DFT results

According to r2SCAN meta-GGA, tetragonal Cu2TaMg [P4/mmm] (remark: without LO-TO splitting) has a highest zone-center phonon of 263 cm⁻¹.
At the WC level, GeSiO4 [Cmmm] (+1.6% biaxial strain in the (010) plane) shows an energy relative to the unstrained cell of 10.12 meV/atom and a mean in-plane stress, positive in tension of 11.65 GPa.
According to HSE06+D3(BJ), monoclinic Bi2P2Te4I3Br [Cm] has a bulk modulus of 25 GPa.
At the r2SCAN meta-GGA level, orthorhombic Zn2MgS3 [Immm] shows a density of 4.163 g/cm³, a mean distance to the nearest neighbour of 2.528 Å, a lattice constant a of 3.614 Å, a lattice constant b of 5.123 Å, a lattice constant c of 10.83 Å and a mean distance from the Zn site to its 6 nearest neighbours of 2.545 Å.